First-principles data

formula & space group & case & functional & remark & result & experimental value \\
\hline
Hf2ZrIn2N2 & R-3m & - & DFT (r2SCAN) & - & ρ$_{calc}$ 10.11 g/cm^3; decomposition energy (negative if stable) 134 meV per atom; crystal binding energy relative to isolated atoms 5.82 eV/atom; Fermi-level density of states 0.58 per eV per atom & - \\
Sn(PO4)(OH)·H2O & P21/c & - & DFT (r2SCAN) & - & hole self-trapping energy 1.35 eV; hole polaron level above the VBM 2.97 eV; depth of the self-trapped hole level on O 2.97 eV & - \\
As$_{5}$Sc$_{6}$Se & P-6m2 & - & DFT (r2SCAN) & - & bulk modulus K 90 GPa & - \\
B$_{8}$CdHgNbTlZr$_{4}$ & P31m & - & DFT (r2SCAN) & - & formation enthalpy -0.76 eV/atom & - \\
ZnBe3Se4 & Pm & - & r²SCAN+rVV10 & - & shear modulus 47 GPa; Young's modulus (Y) 116 GPa & - \\
BaIO$_{6}$Rb$_{3}$ & R-3c & - & DFT (r2SCAN) & - & cell volume per atom 20.0 Å³/atom & - \\
CsMo14Bi4 & P4/mmm & (001) surface & DFT (r2SCAN) & - & surface formation energy 0.22 J/m² & - \\
AgF$_{6}$Pd & P-1 & - & DFT (r2SCAN) & - & maximum local magnetic moment 0.55 μ_B; net magnetization 0.11 T; energy of the lowest non-ferromagnetic order relative to the ferromagnetic state 2 meV per magnetic atom & - \\
BrLiMgTe & Pca2$_{1}$ & - & r²SCAN+rVV10 & - & cell volume per atom 29.1 Å³/atom & - \\
O$_{8}$Ta$_{2}$Zn$_{3}$ & C2/c & (110) face & DFT (r2SCAN) & - & surface formation energy 0.74 J/m² & - \\
GeNb$_{2}$ & Pnma & - & DFT-PBEsol & - & formation enthalpy -0.50 eV/atom & - \\
As$_{5}$Zr$_{4}$ & P6$_{3}$/mmc & - & DFT (r2SCAN) & - & ρ$_{calc}$ 6.25 g/cm^3; crystal binding energy relative to isolated atoms 5.21 eV/atom; Fermi-level density of states 0.402 per eV per atom & - \\
As$_{2}$FeO$_{4}$ & P4$_{2}$/mbc & - & r²SCAN+U & - & shear modulus 25 GPa; Young's modulus (Y) 65 GPa & - \\
Cs2Ba4CuZn4Ge4Si25 & I-4 & (101) surface & DFT (r2SCAN) & - & surface formation energy 0.84 J/m² & - \\
Be$_{3}$Sb$_{2}$ & Ia-3 & treated as non-magnetic & DFT (r2SCAN) & - & cell volume per atom 19.1 Å³/atom & - \\
CaMgO$_{26}$Si$_{6}$Y$_{8}$ & P3 & (10-10) face & G0W0@r²SCAN, with the vacuum from r²SCAN & about 2.0 eV more on a face of like energy; a learned potential puts a cut that couldn't be used 0.33 J/m² lower & ionization energy (G0W0) 6.86 eV; G0W0 electron affinity -0.25 eV & - \\
CoCrO$_{4}$Sc & Imma & (001) face & DFT (r2SCAN) & may be polar & surface formation energy 1.38 J/m² & - \\
Al$_{4}$C$_{4}$Hf & R-3m & - & hybrid DFT (HSE06) & - & calculated smallest direct gap 1.47 eV; calculated E$_{gap}$ with SO coupling 0.73 eV & - \\
B$_{2}$MoS$_{4}$ & P-6 & - & hybrid DFT (HSE06) & - & calculated smallest direct gap 2.22 eV; calculated E$_{gap}$ with SO coupling 2.08 eV & - \\
AgAlS$_{2}$ & Pna2$_{1}$ & - & hybrid DFT (HSE06) & - & calculated band gap 3.34 eV & AgAlS2 (chalcopyrite, I-42d): band gap 3.13 eV \\
FeIrMg & P4/nmm & - & DFT (r2SCAN) & the magnetic order is undecided & maximum local magnetic moment 3.13 μ_B; net magnetization 0.89 T; spin polarization ratio at the Fermi energy (absolute value) 4 %; energy of the lowest non-ferromagnetic order relative to the ferromagnetic state 4 meV per magnetic atom & - \\
S$_{4}$Sc$_{4}$Se & C222$_{1}$ & - & DFT (r2SCAN) & - & calculated band gap 0.00 eV & - \\
GaMn$_{2}$O$_{6}$ & Pnma & - & DFT (r2SCAN) & - & formation enthalpy -1.78 eV/atom & - \\
chalcopyrite BeN$_{2}$Si & - & (110) face & DFT (r2SCAN) & - & valence band maximum below the vacuum level 6.37 eV & - \\